DFT results

lithium indium oxide LiInO₂ (P6̄m2, no. 187)
functional: HSE06@PBE
calculated Eg^dir: 2.338 eV